Calculated properties

[NbO(NH2OH)(OH)3(H2O)] in water (octahedral, singlet, ligand bound by 1 O on N, protonated at amine N; ligand, in any protonation state: hydroxylamine) was studied in B3LYP-D4/C-PCM with 12 explicit outer waters, where its mean bond length from Nb to the ligand's O on N equals 2.189 Å, its ⟨r(Nb–O_oxo)⟩ equals 1.764 angstrom, its average niobium–hydroxide bond distance equals 1.979 angstrom, its mean bond length ⟨Nb–Ow⟩ equals 2.381 angstrom, its total number of HBs donated to the outer solvating waters equals 5 and its hydrogen-bond number NHB (donor: outer waters, acceptor: solute) equals 6.